Si-terminated hexagonal MoSi2(10-11) with adsorbed C6H6 by rev-vdW-DF2 (remark: this method missed its lab check on binding energies) → harmonic free energy of adsorption at 10 Pa (200 °C) 0.60 eV, harmonic free energy of adsorption at 10 Pa (300 °C) 0.81 eV, harmonic free energy of adsorption at 10 Pa (400 °C) 1.02 eV
SiBrCl3 adsorbed on the silicon-terminated (021) face of the C49 polymorph of TiSi2 (a axis shortest, b axis longest) by r²SCAN+rVV10//rev-vdW-DF2 (remark: the same calculation in rev-vdW-DF2 missed its lab check on binding energies) → harmonic free energy of adsorption at 10 Pa (200 °C) 0.87 eV, harmonic free energy of adsorption at 10 Pa (300 °C) 1.12 eV, harmonic free energy of adsorption at 10 Pa (400 °C) 1.36 eV
CHCCHCO adsorbed on Si-terminated CoSi2(111) by optB88-vdW//rev-vdW-DF2 (remark: the same calculation in rev-vdW-DF2 missed its lab check on binding energies) → harmonic free energy of adsorption at 10 Pa (200 °C) -1.42 eV, harmonic free energy of adsorption at 10 Pa (300 °C) -1.09 eV, harmonic free energy of adsorption at 10 Pa (400 °C) -0.76 eV
CH3CH(CH3)NC(CH3)NC(CH3)CH3 adsorbed on Al/Ni-terminated NiAl(110) by optB88-vdW//rev-vdW-DF2 (remark: the same calculation in rev-vdW-DF2 missed its lab check on binding energies) → harmonic free energy of adsorption at 10 Pa (200 °C) -0.10 eV, harmonic free energy of adsorption at 10 Pa (300 °C) 0.24 eV, harmonic free energy of adsorption at 10 Pa (400 °C) 0.58 eV
Mo((CH3)3CN)2Cl2 adsorbed on Mo(110) by RPBE//rev-vdW-DF2 (remark: the same calculation in rev-vdW-DF2 missed its lab check on binding energies; some starts fell apart, so it may be short-lived) → harmonic free energy of adsorption at 10 Pa (200 °C) -0.78 eV, harmonic free energy of adsorption at 10 Pa (300 °C) -0.45 eV, harmonic free energy of adsorption at 10 Pa (400 °C) -0.13 eV
CH2CHOH adsorbed on the Pt(111) surface by optB88-vdW//rev-vdW-DF2 (remark: the same calculation in rev-vdW-DF2 missed its lab check on binding energies) → harmonic free energy of adsorption at 10 Pa (200 °C) -0.17 eV, harmonic free energy of adsorption at 10 Pa (300 °C) 0.10 eV, harmonic free energy of adsorption at 10 Pa (400 °C) 0.36 eV
SiH2I2(ads) on Si-terminated WSi2(112), tetragonal phase by optB88-vdW//rev-vdW-DF2 (remark: the same calculation in rev-vdW-DF2 missed its lab check on binding energies) → harmonic free energy of adsorption at 10 Pa (200 °C) 0.59 eV, harmonic free energy of adsorption at 10 Pa (300 °C) 0.84 eV, harmonic free energy of adsorption at 10 Pa (400 °C) 1.09 eV
CH3C(CH2)NC(CH3)NCCH2 adsorbed at the Ni-terminated (100) face of δ-Ni2Si, with axes b < a < c by optB88-vdW//rev-vdW-DF2 (remark: the same calculation in rev-vdW-DF2 missed its lab check on binding energies) → harmonic free energy of adsorption at 10 Pa (200 °C) -1.71 eV, harmonic free energy of adsorption at 10 Pa (300 °C) -1.36 eV, harmonic free energy of adsorption at 10 Pa (400 °C) -1.00 eV
CH3CH(CH3)OH adsorbed on the Ru(0001) surface by rev-vdW-DF2 (remark: this method missed its lab check on binding energies) → harmonic free energy of adsorption at 10 Pa (200 °C) 0.31 eV, harmonic free energy of adsorption at 10 Pa (300 °C) 0.56 eV, harmonic free energy of adsorption at 10 Pa (400 °C) 0.80 eV
[CH3][N]1[SiH]2[N]([CH3])[C]12[CH3] adsorbed on Ir(111) by optB88-vdW//rev-vdW-DF2 (remark: the same calculation in rev-vdW-DF2 missed its lab check on binding energies; a pose with a barely broken bond is lower; some starts fell apart, so it may be short-lived) → harmonic free energy of adsorption at 10 Pa (200 °C) -2.23 eV, harmonic free energy of adsorption at 10 Pa (300 °C) -1.87 eV, harmonic free energy of adsorption at 10 Pa (400 °C) -1.52 eV
AlCpI2 adsorbed on Al-terminated θ-CuAl2(001) by RPBE//rev-vdW-DF2 (remark: the same calculation in rev-vdW-DF2 missed its lab check on binding energies; an adsorbate has partly split) → harmonic free energy of adsorption at 10 Pa (200 °C) 0.27 eV, harmonic free energy of adsorption at 10 Pa (300 °C) 0.54 eV, harmonic free energy of adsorption at 10 Pa (400 °C) 0.79 eV
CH2NH adsorbed on Si/Ti-terminated Ti5Si3(0001) by r²SCAN+rVV10//rev-vdW-DF2 (remark: the same calculation in rev-vdW-DF2 missed its lab check on binding energies; run without spin, with rev-vdW-DF2's change with spin added; the program warned about an electronic state) → harmonic free energy of adsorption at 10 Pa (200 °C) -1.69 eV, harmonic free energy of adsorption at 10 Pa (300 °C) -1.42 eV, harmonic free energy of adsorption at 10 Pa (400 °C) -1.15 eV